[r²SCAN+U] trigonal In2FeMnO6 (space group P31m): energy lowering from the trial's own spin structure to the most stable one found, whether collinear or non-collinear = 10.7 meV per magnetic atom, energy gain of noncollinear order at fixed geometry = 9.7 meV per magnetic atom, E(lowest collinear) − E(noncollinear) = 10.7 meV per magnetic atom, energy lowering from the most stable planar or collinear to a non-coplanar spin structure = 0.0 meV per magnetic atom, energy of the FM state above the lowest magnetic order (collinear or noncollinear) = 103 meV per magnetic atom
[r²SCAN+U] cubic ThFe12O20 (space group F23): energy lowering from the trial's own spin structure to the most stable one found, whether collinear or non-collinear = 7.3 meV per magnetic atom, energy gain of noncollinear order at fixed geometry = 10.9 meV per magnetic atom, angle between moments on the nearest non-collinearly aligned neighbours = 115 °, E(lowest collinear) − E(noncollinear) = 6.6 meV per magnetic atom, energy lowering from the most stable planar or collinear to a non-coplanar spin structure = 4.5 meV per magnetic atom, energy of the FM state above the lowest magnetic order (collinear or noncollinear) = 317 meV per magnetic atom
[r²SCAN+U] rhombohedral Rh3FeCu2O7 (space group R3m): energy lowering from the trial's own spin structure to the most stable one found, whether collinear or non-collinear = 24.0 meV per magnetic atom, energy gain of noncollinear order at fixed geometry = 24.5 meV per magnetic atom, angle between moments on the nearest non-collinearly aligned neighbours = 120 °, E(lowest collinear) − E(noncollinear) = 20.9 meV per magnetic atom, energy lowering from the most stable planar or collinear to a non-coplanar spin structure = 0.0 meV per magnetic atom, magnetisation with non-collinear order allowed = 0.00 T
[r²SCAN+rVV10] monoclinic Fe3PS6 (space group Cm): energy lowering from the trial's own spin structure to the most stable one found, whether collinear or non-collinear = 28.4 meV per magnetic atom, energy gain of noncollinear order at fixed geometry = 12.7 meV per magnetic atom, angle between moments on the nearest non-collinearly aligned neighbours = 121 °, E(lowest collinear) − E(noncollinear) = 28.4 meV per magnetic atom, energy lowering from the most stable planar or collinear to a non-coplanar spin structure = 0.0 meV per magnetic atom, magnetisation with non-collinear order allowed = 0.00 T
[r²SCAN+U] monoclinic MoFeO3 (space group C2/m): energy lowering from the trial's own spin structure to the most stable one found, whether collinear or non-collinear = 10.3 meV per magnetic atom, energy gain of noncollinear order at fixed geometry = 6.0 meV per magnetic atom, angle between moments on the nearest non-collinearly aligned neighbours = 103 °, E(lowest collinear) − E(noncollinear) = 10.3 meV per magnetic atom, energy lowering from the most stable planar or collinear to a non-coplanar spin structure = 0.0 meV per magnetic atom, energy of the FM state above the lowest magnetic order (collinear or noncollinear) = 234 meV per magnetic atom
[r²SCAN+U] rhombohedral TcV2Ti7Na2O22 (space group R-3): energy lowering from the trial's own spin structure to the most stable one found, whether collinear or non-collinear = 24.9 meV per magnetic atom, energy gain of noncollinear order at fixed geometry = 11.8 meV per magnetic atom, angle between moments on the nearest non-collinearly aligned neighbours = 120 °, E(lowest collinear) − E(noncollinear) = 11.8 meV per magnetic atom, energy lowering from the most stable planar or collinear to a non-coplanar spin structure = 0.0 meV per magnetic atom, magnetisation with non-collinear order allowed = 0.00 T
[r²SCAN+U] rhombohedral FeCuF6 (space group R32): energy lowering from the trial's own spin structure to the most stable one found, whether collinear or non-collinear = 0.0 meV per magnetic atom, energy gain of noncollinear order at fixed geometry = 0.0 meV per magnetic atom, E(lowest collinear) − E(noncollinear) = 0.0 meV per magnetic atom, energy lowering from the most stable planar or collinear to a non-coplanar spin structure = 0.0 meV per magnetic atom, energy of the FM state above the lowest magnetic order (collinear or noncollinear) = 176 meV per magnetic atom, magnetisation with non-collinear order allowed = 0.00 T
[r²SCAN+U+rVV10] hexagonal Rh2Ga2FeCu3O9 (space group P-6m2): energy lowering from the trial's own spin structure to the most stable one found, whether collinear or non-collinear = 22.9 meV per magnetic atom, energy gain of noncollinear order at fixed geometry = 27.6 meV per magnetic atom, angle between moments on the nearest non-collinearly aligned neighbours = 120 °, E(lowest collinear) − E(noncollinear) = 22.9 meV per magnetic atom, energy lowering from the most stable planar or collinear to a non-coplanar spin structure = 0.0 meV per magnetic atom, magnetisation with non-collinear order allowed = 0.00 T
[r²SCAN+U] hexagonal Sc6MnCu5O13 (space group P-6m2): energy lowering from the trial's own spin structure to the most stable one found, whether collinear or non-collinear = 19.1 meV per magnetic atom, energy gain of noncollinear order at fixed geometry = 14.1 meV per magnetic atom, angle between moments on the nearest non-collinearly aligned neighbours = 120 °, E(lowest collinear) − E(noncollinear) = 13.7 meV per magnetic atom, energy lowering from the most stable planar or collinear to a non-coplanar spin structure = 0.0 meV per magnetic atom, magnetisation with non-collinear order allowed = 0.00 T
[r²SCAN+U] orthorhombic Mn2Li2GeO5 (space group Cmc21): energy lowering from the trial's own spin structure to the most stable one found, whether collinear or non-collinear = 0.0 meV per magnetic atom, energy gain of noncollinear order at fixed geometry = 0.0 meV per magnetic atom, E(lowest collinear) − E(noncollinear) = 0.0 meV per magnetic atom, energy lowering from the most stable planar or collinear to a non-coplanar spin structure = 0.0 meV per magnetic atom, energy of the FM state above the lowest magnetic order (collinear or noncollinear) = 84 meV per magnetic atom, magnetisation with non-collinear order allowed = 0.00 T
[r²SCAN+U] rhombohedral RhFeO3 (space group R-3): energy lowering from the trial's own spin structure to the most stable one found, whether collinear or non-collinear = 0.0 meV per magnetic atom, energy gain of noncollinear order at fixed geometry = 0.0 meV per magnetic atom, E(lowest collinear) − E(noncollinear) = 0.0 meV per magnetic atom, energy lowering from the most stable planar or collinear to a non-coplanar spin structure = 0.0 meV per magnetic atom, energy of the FM state above the lowest magnetic order (collinear or noncollinear) = 23 meV per magnetic atom, magnetisation with non-collinear order allowed = 0.00 T
[r²SCAN+U] hexagonal InFeO3: energy lowering from the trial's own spin structure to the most stable one found, whether collinear or non-collinear = 12.1 meV per magnetic atom, energy gain of noncollinear order at fixed geometry = 16.2 meV per magnetic atom, angle between moments on the nearest non-collinearly aligned neighbours = 120 °, E(lowest collinear) − E(noncollinear) = 12.1 meV per magnetic atom, energy lowering from the most stable planar or collinear to a non-coplanar spin structure = 0.0 meV per magnetic atom, energy of the FM state above the lowest magnetic order (collinear or noncollinear) = 202 meV per magnetic atom